First-principles data

Q: What does MACE-MPA-0 (machine-learned potential) give for NASICON-type O12P3RbSn2?
A: The E_form is -2.3 eV/atom.

Task: estimate the SCAN result for Al2As8B5Sc (Cm, monoclinic) (remark: doubtful: it includes the strain energy of another functional's geometry).
Answer: E_form 0.0 eV/atom

Task: estimate the SevenNet-l3i5 (machine-learned potential) result for rubidium ozonide (I4/mcm, tetragonal).
Answer: E_form -0.6 eV/atom

Task: estimate the PBE result for SnPd2Te4Se2 (P3m1) (remark: doubtful: it includes the strain energy of another functional's geometry).
Answer: E_form -0.2 eV/atom

Q: What does PBE give for WVO4 (I-4m2) (started as I-4m2)?
A: The E_form is -2.1 eV/atom.

Q: What does PBEsol give for AgPt6Zn (P4/mmm, tetragonal)?
A: The E_form is -0.1 eV/atom.

Q: What does PBE+D3(BJ) give for ReS3SeTi (P3m1, trigonal)?
A: The E_form is -0.8 eV/atom.

In experiments on SiO2 (amorphous), the formation enthalpy is -903.49 kJ/mol (298.15 K).
Q: What does r²SCAN give for moganite (SiO2) (C2/c) (remark: doubtful: it includes the strain energy of another functional's geometry)?
A: The E_form is -3.1 eV/atom.

Q: What does LDA give for Ga3GeScTe7 (P3m1, trigonal) (remark: doubtful: it includes the strain energy of another functional's geometry)?
A: The E_form is -0.4 eV/atom.

Q: What does r²SCAN give for Pd2Ni2PtSi3 (Pm) (remark: doubtful: it includes the strain energy of another functional's geometry)?
A: The E_form is -0.4 eV/atom.

Task: estimate the SevenNet-l3i5 (machine-learned potential) result for SnGeN2 (P-6m2) (remark: doubtful: it includes the strain energy of another functional's geometry).
Answer: E_form 0.7 eV/atom

Q: What does PBE give for GaInPSb (P3m1, trigonal)?
A: The E_form is -0.1 eV/atom.

Q: What does PET-OMat-S (machine-learned potential) give for AlRuTaTi (Pmmm, orthorhombic)?
A: The E_form is -0.4 eV/atom.

Q: What does MACE-MPA-0 (machine-learned potential) give for Hf2N4TiZr (Pmm2, orthorhombic)?
A: The E_form is -1.8 eV/atom.

Task: estimate the LDA result for Mn3Pd (Pmm2, orthorhombic).
Answer: E_form 0.1 eV/atom

Task: estimate the MS2 result for Si4TaTi2Zr (Pmmm, orthorhombic) (remark: doubtful: it includes the strain energy of another functional's geometry).
Answer: E_form -0.4 eV/atom

Task: estimate the PBE+U result for Cs6F14SiV (Cmmm, orthorhombic).
Answer: E_form -3.2 eV/atom

Task: estimate the PBEsol result for Pb2SnTiO6 (R3m).
Answer: E_form -1.9 eV/atom

Task: estimate the MACE-MPA-0 (machine-learned potential) result for SnCu3Hf4O12 (Im-3).
Answer: E_form -2.5 eV/atom

Q: What does PBE+U give for As7Gd2Mn12 (P-6, hexagonal)?
A: The E_form is -0.4 eV/atom.

Task: estimate the WC result for CdPbTe2 (P3m1, trigonal) (remark: doubtful: it includes the strain energy of another functional's geometry).
Answer: E_form -0.2 eV/atom

Task: estimate the rev-vdW-DF2 result for GePSe3 (C2/m, monoclinic).
Answer: E_form -0.1 eV/atom

Q: What does PBEsol give for NbO10TaV2 (Pm, monoclinic)?
A: The E_form is -2.5 eV/atom.

Task: estimate the PBEsol result for CrCuOS (Pm, monoclinic).
Answer: E_form -0.8 eV/atom

Task: estimate the PBEsol result for Hf2KLaO6 (P4/mmm, tetragonal).
Answer: E_form -3.4 eV/atom

Q: What does optB88-vdW give for S2SeSn4Te (Pm, monoclinic)?
A: The E_form is -0.5 eV/atom.

Q: What does PET-MAD-S 1.6 (machine-learned potential) give for Cl2LiNa (P4/mmm, tetragonal)?
A: The E_form is -2.1 eV/atom.

Task: estimate the LAK result for BrClLi2 (Fd-3m, cubic) (remark: doubtful: it includes the strain energy of another functional's geometry).
Answer: E_form -2.0 eV/atom

Q: What does WC give for AgF3Li2 (P-3m1, trigonal)?
A: The E_form is -2.4 eV/atom.

Q: What does PBE+U give for CEu6Na16 (Im-3m, cubic)?
A: The E_form is 0.1 eV/atom.

Q: What does PBEsol give for Co2HfPt2 (I4/mmm, tetragonal)?
A: The E_form is -0.3 eV/atom.

Task: estimate the AM05 result for HfO4Sn (Cmmm, orthorhombic) (remark: doubtful: it includes the strain energy of another functional's geometry).
Answer: E_form -2.6 eV/atom